DFT results

tetragonal HfO₂(100) grown on tetragonal GeO₂(110) by r²SCAN+rVV10 with HSE06 band edges => valence offset (film less substrate) -0.526 eV, conduction offset (film less substrate) 2.03 eV
KAs(001) grown on cubic GaN(100) by r²SCAN+rVV10 with HSE06 band edges => valence offset (film less substrate) 0.168 eV, conduction offset (film less substrate) -1.49 eV
hexagonal GaN(10-10) grown on rhombohedral Ga₂O₃(10-11), coincidence cell 2 by r²SCAN+rVV10 with HSE06 band edges => valence offset (film less substrate) 1.94 eV, conduction offset (film less substrate) 0.505 eV; vs observed: the interface of Ga2O3 with GaN: conduction band offset 0.1 eV (in size, 298 K, beta-Ga2O3 formed by thermal oxidation of GaN); the interface of GaN with Ga2O3: valence band offset 0.9 eV (GaN's edge is the higher, anodic oxidation, P-F plot)
KCl(100) grown on cubic GaN(100) by r²SCAN+rVV10 with HSE06 band edges => valence offset (film less substrate) -3.09 eV, conduction offset (film less substrate) 0.498 eV
KMgF₃(100) grown on AgCuS(010) by r²SCAN+rVV10 with HSE06 band edges => valence offset (film less substrate) -3.30 eV, conduction offset (film less substrate) 5.37 eV
LiBr(100) grown on Cu₂ZnSnS₄(001), coincidence cell 2 by r²SCAN+rVV10 with HSE06 band edges => valence offset (film less substrate) -2.39 eV, conduction offset (film less substrate) 2.41 eV
KZnF₃(100) grown on K₂HgO₂(001) by r²SCAN+rVV10 with HSE06 band edges => valence offset (film less substrate) -0.804 eV, conduction offset (film less substrate) 2.29 eV
Fm-3m KF(100) on I4/mmm Ba2ZrS4(001) by r²SCAN+rVV10 with HSE06 band edges => valence offset (film less substrate) -4.28 eV, conduction offset (film less substrate) 2.76 eV